| compound | symmetry | functional | result |
|---|---|---|---|
| Ta3NiAl2N | Fd-3m | DFT-r2SCAN | density of states at the Fermi level with spin-orbit coupling 0.40 per eV per atom; cohesive energy with SOC 6.37 eV per atom |
| Pt8Au | Immm | DFT-r2SCAN | density of states at the Fermi level with spin-orbit coupling 1.34 per eV per atom |
| Ba2Pd3Sn | R-3m | DFT-r2SCAN | density of states at the Fermi level with spin-orbit coupling 0.73 per eV per atom |
| Ba12SrAu7 | R-3 | DFT-r2SCAN | density of states at the Fermi level with spin-orbit coupling 0.77 per eV per atom |
| full-Heusler Fe2VSn | - | DFT-r2SCAN | density of states at the Fermi level with spin-orbit coupling 0.48 per eV per atom |
| Hf3Pd4In2 | P-3m1 | DFT-r2SCAN | density of states at the Fermi level with spin-orbit coupling 0.41 per eV per atom |
| Pd5AuIn4 | P4/mmm | DFT-r2SCAN | density of states at the Fermi level with spin-orbit coupling 0.32 per eV per atom |
| Ba2Zn2Sn3 | Cmcm | DFT-r2SCAN | density of states at the Fermi level with spin-orbit coupling 0.35 per eV per atom |
| Na2AmS3 | C2/m | DFT-r2SCAN | density of states at the Fermi level with spin-orbit coupling 0.30 per eV per atom |
| LaNi4Bi12 | Im-3 | r2SCAN+rVV10 | density of states at the Fermi level with spin-orbit coupling 0.60 per eV per atom |
| MnFe2SnC | C2/m | DFT-r2SCAN | density of states at the Fermi level with spin-orbit coupling 0.29 per eV per atom |
| Y5HfAs6 | C2/m | DFT-r2SCAN | density of states at the Fermi level with spin-orbit coupling 0.17 per eV per atom |
| W2Pd3Pt4 | C2/m | DFT-r2SCAN | density of states at the Fermi level with spin-orbit coupling 0.41 per eV per atom |
| AcUPu2O8 | Pmmm | DFT-r2SCAN | density of states at the Fermi level with spin-orbit coupling 0.40 per eV per atom |
| PbYbCuSe3 | Pnma | DFT-r2SCAN | density of states at the Fermi level with spin-orbit coupling 0.80 per eV per atom |
| Sr2CaSn6 | C2/m | DFT-r2SCAN | density of states at the Fermi level with spin-orbit coupling 0.42 per eV per atom |
| PaOTe | P4/nmm | r2SCAN+rVV10 | density of states at the Fermi level with spin-orbit coupling 0.93 per eV per atom |
| Zr3PtP | Cmcm | DFT-r2SCAN | density of states at the Fermi level with spin-orbit coupling 0.47 per eV per atom; cohesive energy with SOC 6.18 eV per atom |
| Ta4VTe4 | Pbam | r2SCAN+rVV10 | density of states at the Fermi level with spin-orbit coupling 0.28 per eV per atom |
| Au6Ga2Al | C2/m | DFT-r2SCAN | density of states at the Fermi level with spin-orbit coupling 0.32 per eV per atom |
| ScHfRhPd | F-43m | DFT-r2SCAN | density of states at the Fermi level with spin-orbit coupling 0.71 per eV per atom |
| Sr2Ag3Sn4Ge | P-4m2 | DFT-r2SCAN | density of states at the Fermi level with spin-orbit coupling 0.36 per eV per atom |
| Ag4Au8Si | Pmm2 | DFT-r2SCAN | density of states at the Fermi level with spin-orbit coupling 0.28 per eV per atom |
| HfCuAl2 | P4/mmm | DFT-r2SCAN | density of states at the Fermi level with spin-orbit coupling 0.32 per eV per atom; cohesive energy with SOC 4.66 eV per atom |
| Y2Au4Zn3In | P-4m2 | DFT-r2SCAN | density of states at the Fermi level with spin-orbit coupling 0.45 per eV per atom |
| ordered ScHf0.5Zr1.5N3 | C2/m | DFT-r2SCAN | density of states at the Fermi level with spin-orbit coupling 0.26 per eV per atom; cohesive energy with SOC 7.01 eV per atom |
| Ba3AgSn | P2_1/m | DFT-r2SCAN | density of states at the Fermi level with spin-orbit coupling 0.43 per eV per atom |
| Rh2ZrSn | Pmmn | DFT-r2SCAN | density of states at the Fermi level with spin-orbit coupling 0.50 per eV per atom |
| Mg8PdBi2 | C2/m | DFT-r2SCAN | density of states at the Fermi level with spin-orbit coupling 0.28 per eV per atom |
| PrAu2In4 | Pnma | DFT-r2SCAN | density of states at the Fermi level with spin-orbit coupling 0.28 per eV per atom |
| InSn2Sb3 | I4/mmm | r2SCAN+rVV10 | density of states at the Fermi level with spin-orbit coupling 0.52 per eV per atom |
| FePt4Zn3 | Pmma | DFT-r2SCAN | density of states at the Fermi level with spin-orbit coupling 0.32 per eV per atom; cohesive energy with SOC 4.20 eV per atom |